Computed values

HSE06 gives WO3 (space group No. 184) (temperature: 300) a lattice thermal conductivity along the c axis at 300 K (BTE, HSE06) of 11.65 W/m-K.

r²SCAN, from the optical spectrum predicts that ordered Mg0.625Hg0.375 (space group No. 193) has an intraband plasma frequency of 5.35 eV.

r2SCAN predicts that the (01-18) surface of Sc4CO3 (space group No. 166) has a WF of 2.42 eV.

r2SCAN predicts that Zn2Sc2O5 (space group R3m) has a shear modulus of 56 GPa and a modulus of elasticity of 150 GPa.

r²SCAN, for one domain at 0 K gives HBO2 (space group No. 33) an unsigned longitudinal piezoelectric modulus d in the c direction of 19.2 pC/N.

r2SCAN gives the (010) surface of K3TeSeSBr (space group Pm) a surface energy σ of 0.20 J/m^2.

G0W0 with spin-orbit coupling gives PbTa2O6 (space group No. 123) a calculated E_gap of 3.72 eV.

r²SCANh predicts that Fe2GeS4 (space group No. 82) has a volume of 20.9 Å³/atom.

r²SCAN+rVV10 predicts that ScAsTe3 (space group No. 12) has a magnetic moment of 0.00 μB/atom.

HSE06 predicts that KMgBr3 (space group R-3) has a wavenumber of the most intense Raman band calculated with HSE06 of 148 cm⁻¹, a Raman scattering efficiency of the strongest peak above 50 cm⁻¹ (HSE06) of 20.8 10⁻⁹ per cm and steradian, a total Raman scattering efficiency above 50 cm⁻¹ (HSE06, LO modes excluded) of 41.6 10⁻⁹ per cm and steradian, a strongest-peak-to-total Raman area ratio A_peak/A_total (HSE06) of 50 % and a frequency of the highest optical mode at Γ calculated with the HSE06 hybrid functional, neglecting LO–TO splitting of 262 cm⁻¹.

PBEsol gives the (10-12) surface of CaSc3V2Mo2C8 (space group No. 156) a surface energy σ of 2.16 J/m^2.

r2SCAN gives VCrB2 (space group No. 38) a B0 of 303 GPa.